First-principles data

Q: What does DFT (r2SCAN) give for interstitial H atom at the asymmetric Σ75 interface joining (3 -4 0) and (2 -11 10) faces of fcc Cu grains, 52.2° misorientation (site no. 3 of 151 in order of increasing energy from a machine-learning potential, 1.04 solutes per nm²) (remark: not checked against measurements; may depend on the cell's size)?
A: The impurity segregation energy from the most stable site in the copper bulk (negative if the impurity is bound) is -0.26 eV.